First-principles data

## Ca₂IrRhZn₄ (#38)
HSEsol+SOC results
remark: doubtful: the cell and its end members may not have kept one structure
energy of mixing ΔE_mix (reference states: CaRhZn₂ and CaIrZn₂, both in space group Cmcm): -2.363 meV/atom